Calculated properties

1. manganotantalite (MnTa2O6): r²SCAN+U rms vibrational amplitude of manganese along a single axis at T = 298 K 0.079 Å, rms vibrational amplitude of tantalum along a single axis at T = 298 K 0.059 Å, rms vibrational amplitude of oxygen along a single axis at T = 298 K 0.078 Å
2. CdAl4O7 (space group C2/c, #15): r²SCAN rms vibrational amplitude of cadmium along a single axis at T = 298 K 0.081 Å, rms vibrational amplitude of aluminum along a single axis at T = 298 K 0.071 Å, rms vibrational amplitude of oxygen along a single axis at T = 298 K 0.086 Å
3. ordered Hg0.5Cd0.5Te (space group I-42d, #122): r²SCAN+rVV10 rms vibrational amplitude of mercury along a single axis at T = 298 K 0.199 Å, rms vibrational amplitude of cadmium along a single axis at T = 298 K 0.167 Å, rms vibrational amplitude of tellurium along a single axis at T = 298 K 0.146 Å
4. zinc-blende GaP (space group F-43m, #216): r²SCAN rms vibrational amplitude of gallium along a single axis at T = 298 K 0.082 Å, rms vibrational amplitude of phosphorus along a single axis at T = 298 K 0.077 Å
5. CuPSe (space group Pnma, #62): r²SCAN rms vibrational amplitude of copper along a single axis at T = 298 K 0.110 Å, rms vibrational amplitude of phosphorus along a single axis at T = 298 K 0.090 Å, rms vibrational amplitude of selenium along a single axis at T = 298 K 0.093 Å
6. LuBi2O4Br (space group P4/mmm, #123): r²SCAN rms vibrational amplitude of lutetium along a single axis at T = 298 K 0.077 Å, rms vibrational amplitude of bismuth along a single axis at T = 298 K 0.074 Å, rms vibrational amplitude of oxygen along a single axis at T = 298 K 0.085 Å, rms vibrational amplitude of bromine along a single axis at T = 298 K 0.119 Å
7. Rb3(CO3)F (space group R-3c): r²SCAN rms vibrational amplitude of rubidium along a single axis at T = 298 K 0.160 Å, rms vibrational amplitude of carbon along a single axis at T = 298 K 0.140 Å, rms vibrational amplitude of oxygen along a single axis at T = 298 K 0.181 Å, rms vibrational amplitude of fluorine along a single axis at T = 298 K 0.136 Å
8. Rb2Hg2PdBr8 (space group C2/m, #12): r²SCAN+rVV10 rms vibrational amplitude of rubidium along a single axis at T = 298 K 0.176 Å, rms vibrational amplitude of mercury along a single axis at T = 298 K 0.200 Å, rms vibrational amplitude of palladium along a single axis at T = 298 K 0.134 Å, rms vibrational amplitude of bromine along a single axis at T = 298 K 0.176 Å
9. Bi2Ge3Te6 (space group R3m, #160): r²SCAN+rVV10 rms vibrational amplitude of bismuth along a single axis at T = 298 K 0.120 Å, rms vibrational amplitude of germanium along a single axis at T = 298 K 0.131 Å, rms vibrational amplitude of tellurium along a single axis at T = 298 K 0.117 Å
10. MgHf3N4 (space group Pm-3m, #221): r²SCAN rms vibrational amplitude of magnesium along a single axis at T = 298 K 0.065 Å, rms vibrational amplitude of hafnium along a single axis at T = 298 K 0.049 Å, rms vibrational amplitude of nitrogen along a single axis at T = 298 K 0.058 Å
11. MgMn2V2O8 (space group Amm2): r²SCAN+U rms vibrational amplitude of magnesium along a single axis at T = 298 K 0.107 Å, rms vibrational amplitude of manganese along a single axis at T = 298 K 0.087 Å, rms vibrational amplitude of vanadium along a single axis at T = 298 K 0.077 Å, rms vibrational amplitude of oxygen along a single axis at T = 298 K 0.100 Å
12. Na3Mn2SbO6 (space group C2/m, #12): r²SCAN+U rms vibrational amplitude of sodium along a single axis at T = 298 K 0.102 Å, rms vibrational amplitude of manganese along a single axis at T = 298 K 0.077 Å, rms vibrational amplitude of antimony along a single axis at T = 298 K 0.059 Å, rms vibrational amplitude of oxygen along a single axis at T = 298 K 0.078 Å
13. Sr2Bi2Te5 (space group P-3m1, #164): r²SCAN+rVV10 rms vibrational amplitude of strontium along a single axis at T = 298 K 0.107 Å, rms vibrational amplitude of bismuth along a single axis at T = 298 K 0.121 Å, rms vibrational amplitude of tellurium along a single axis at T = 298 K 0.107 Å
14. Sr6YSc(BO3)6 (space group R-3): r²SCAN rms vibrational amplitude of strontium along a single axis at T = 298 K 0.087 Å, rms vibrational amplitude of yttrium along a single axis at T = 298 K 0.073 Å, rms vibrational amplitude of scandium along a single axis at T = 298 K 0.070 Å, rms vibrational amplitude of boron along a single axis at T = 298 K 0.078 Å, rms vibrational amplitude of oxygen along a single axis at T = 298 K 0.096 Å
15. Pt2Sn3 (space group P63/mmc, #194): r²SCAN rms vibrational amplitude of platinum along a single axis at T = 298 K 0.091 Å, rms vibrational amplitude of tin along a single axis at T = 298 K 0.087 Å
16. CaB2C2 (space group I4/mcm, #140): r²SCAN rms vibrational amplitude of calcium along a single axis at T = 298 K 0.073 Å, rms vibrational amplitude of boron along a single axis at T = 298 K 0.065 Å, rms vibrational amplitude of carbon along a single axis at T = 298 K 0.070 Å
17. perovskite LaLuO3: r²SCAN rms vibrational amplitude of lanthanum along a single axis at T = 298 K 0.078 Å, rms vibrational amplitude of lutetium along a single axis at T = 298 K 0.063 Å, rms vibrational amplitude of oxygen along a single axis at T = 298 K 0.094 Å
18. Ca6TeSe5 (space group C2/m, #12): r²SCAN+rVV10 rms vibrational amplitude of calcium along a single axis at T = 298 K 0.098 Å, rms vibrational amplitude of tellurium along a single axis at T = 298 K 0.090 Å, rms vibrational amplitude of selenium along a single axis at T = 298 K 0.092 Å
19. ZrSi2O6 (space group C2/c, #15): r²SCAN rms vibrational amplitude of zirconium along a single axis at T = 298 K 0.065 Å, rms vibrational amplitude of silicon along a single axis at T = 298 K 0.070 Å, rms vibrational amplitude of oxygen along a single axis at T = 298 K 0.091 Å
20. Cu2O(SeO3) (space group P21/c, #14): r²SCAN rms vibrational amplitude of copper along a single axis at T = 298 K 0.088 Å, rms vibrational amplitude of selenium along a single axis at T = 298 K 0.087 Å, rms vibrational amplitude of oxygen along a single axis at T = 298 K 0.102 Å
21. orthorhombic Ca2Si (space group Pnma): r²SCAN rms vibrational amplitude of calcium along a single axis at T = 298 K 0.117 Å, rms vibrational amplitude of silicon along a single axis at T = 298 K 0.107 Å
22. LiBiF6 (space group R-3, #148): r²SCAN rms vibrational amplitude of lithium along a single axis at T = 298 K 0.142 Å, rms vibrational amplitude of bismuth along a single axis at T = 298 K 0.104 Å, rms vibrational amplitude of fluorine along a single axis at T = 298 K 0.139 Å
23. Ca2TiSn2O8 (space group C2/m, #12): r²SCAN rms vibrational amplitude of calcium along a single axis at T = 298 K 0.081 Å, rms vibrational amplitude of titanium along a single axis at T = 298 K 0.079 Å, rms vibrational amplitude of tin along a single axis at T = 298 K 0.068 Å, rms vibrational amplitude of oxygen along a single axis at T = 298 K 0.081 Å
24. Lu2WO6 (space group P2/c, #13): r²SCAN rms vibrational amplitude of lutetium along a single axis at T = 298 K 0.063 Å, rms vibrational amplitude of tungsten along a single axis at T = 298 K 0.053 Å, rms vibrational amplitude of oxygen along a single axis at T = 298 K 0.074 Å
25. h-MnInO3 (space group P63cm, #185): r²SCAN+U rms vibrational amplitude of manganese along a single axis at T = 298 K 0.069 Å, rms vibrational amplitude of indium along a single axis at T = 298 K 0.068 Å, rms vibrational amplitude of oxygen along a single axis at T = 298 K 0.077 Å
26. ZnO2 (space group Pa-3, #205): r²SCAN rms vibrational amplitude of zinc along a single axis at T = 298 K 0.075 Å, rms vibrational amplitude of oxygen along a single axis at T = 298 K 0.074 Å
27. Sr2Re6S11 (space group R-3c, #167): r²SCAN rms vibrational amplitude of strontium along a single axis at T = 298 K 0.133 Å, rms vibrational amplitude of rhenium along a single axis at T = 298 K 0.067 Å, rms vibrational amplitude of sulfur along a single axis at T = 298 K 0.089 Å
28. Co2(SeO3)F2 (space group Pnma, #62): r²SCAN+U rms vibrational amplitude of cobalt along a single axis at T = 298 K 0.079 Å, rms vibrational amplitude of selenium along a single axis at T = 298 K 0.075 Å, rms vibrational amplitude of oxygen along a single axis at T = 298 K 0.094 Å, rms vibrational amplitude of fluorine along a single axis at T = 298 K 0.101 Å
29. Mg2PdO4 (space group Imma): r²SCAN rms vibrational amplitude of magnesium along a single axis at T = 298 K 0.072 Å, rms vibrational amplitude of palladium along a single axis at T = 298 K 0.054 Å, rms vibrational amplitude of oxygen along a single axis at T = 298 K 0.071 Å
30. CuGa2Cl8 (space group P21/c, #14): r²SCAN+rVV10 rms vibrational amplitude of copper along a single axis at T = 298 K 0.172 Å, rms vibrational amplitude of gallium along a single axis at T = 298 K 0.159 Å, rms vibrational amplitude of chlorine along a single axis at T = 298 K 0.184 Å
31. Ca2YW2O8(AsO4) (space group I41/a): r²SCAN rms vibrational amplitude of calcium along a single axis at T = 298 K 0.086 Å, rms vibrational amplitude of yttrium along a single axis at T = 298 K 0.069 Å, rms vibrational amplitude of tungsten along a single axis at T = 298 K 0.072 Å, rms vibrational amplitude of arsenic along a single axis at T = 298 K 0.068 Å, rms vibrational amplitude of oxygen along a single axis at T = 298 K 0.090 Å
32. K2S2O5 (space group P21/m): r²SCAN rms vibrational amplitude of potassium along a single axis at T = 298 K 0.153 Å, rms vibrational amplitude of sulfur along a single axis at T = 298 K 0.139 Å, rms vibrational amplitude of oxygen along a single axis at T = 298 K 0.183 Å